Computed values

Bi5SbSe3Te6, neutral Se-on-Te antisite (site 4 of 6) in a sheet, 30-atom cell, from the pure elements by hybrid DFT (HSE06) => formation energy -0.12 eV
trigonal Hf<sub>3</sub>IrAu<sub>2</sub>Al<sub>3</sub> (P31m), point defect V<sub>Au</sub><sup>×</sup>, 27 atoms per supercell, pure elements as reference by hybrid DFT (HSE06) (remark: doubtful: it includes the strain energy of another functional's geometry) => formation energy 3.12 eV